Calculated properties

We ran PBEsol on vanadium monoselenide in P6_3/mmc (on the lattice of NiSe) and found that its net moment is 0.57 μB per atom.

When Mg2CuO3 in P-3m1 is calculated with LDA, the net moment is 0.17 μB per atom.

We ran LAK on L10 PdMn in P4/mmm (+1.8% shear strain between [100] and [001]) and found that its net moment is 0.00 μB per atom.

When AlRuBi2O6 in P4/mmm is calculated with r2SCAN, the net moment is 0.13 μB per atom.

We ran PBEsol on VNbIr2O8 in Pmmm and found that its net moment is 0.05 μB per atom.

When VZrS4 in P-3m1 (+1% biaxial strain in the (0001) plane) is calculated with HSE06, the net moment is 0.17 μB per atom.

We ran PBE on full-Heusler AlRu2Cr in Fm-3m (remark: not the ground state) and found that its net moment is 0.27 μB per atom.

When Fe2Co3Ni3 in P-4m2 (-1.6% biaxial strain in the (001) plane) is calculated with PBEsol, the net moment is 1.49 μB per atom.

We ran PBEsol on PrBC in I4mm and found that its net moment is 0.55 μB per atom.

When NiCoO3 in R-3 (-3% biaxial strain in the (0001) plane) is calculated with PBEsol, the net moment is 0.20 μB per atom.

When ZrCo2Sn in Fm-3m (on the lattice of TiCo2Sn) is calculated with r2SCAN, the net moment is 0.50 μB per atom. In the lab, unstrained ZrCo2Sn (Fm-3m) shows a saturation moment per atom of 0.378 μB (at 4.2 or 5 K).

When CsCl-type CoHf is calculated with WC (remark: not the ground state; doubtful), the net moment is 0.40 μB per atom.

When cubic manganese(III) oxide (+0.75% uniaxial strain along [001]) is calculated with PBE+U, the net moment is 1.60 μB per atom.

When NaFeMnO4 in Imma (-0.75% uniaxial strain along [001]) is calculated with PBEsol, the net moment is 0.27 μB per atom.

We ran r2SCAN on Ti2NiCoO6 in R3 and found that its net moment is 0.00 μB per atom.

When GdLiO2 in Pnma is calculated with PBE+U, the net moment is 0.00 μB per atom.

We ran RPBE on VTiO4 in I-4m2 and found that its net moment is 0.17 μB per atom.

When V3Na2RbO9 in P-1 is calculated with r2SCAN, the net moment is 0.00 μB per atom.

We ran PBEsol on Sn6Mn6Sc in P6/mmm (spins ferromagnetic) and found that its net moment is 0.98 μB per atom.

When HfTi2CrN4 in P2/m is calculated with PBEsol, the net moment is 0.19 μB per atom.

We ran PBEsol on LiNbO3-type FeInO3 (+1% biaxial strain in the (11-20) plane) (remark: not the ground state) and found that its net moment is 0.62 μB per atom.

We ran PBE on Co4NbTi in F-43m and found that its net moment is 0.22 μB per atom.

When Mn3AgN in P-4m2 is calculated with LDA, the net moment is 0.00 μB per atom.

When Ni2Pt3Fe5 in P4/mmm is calculated with PBE, the net moment is 1.61 μB per atom.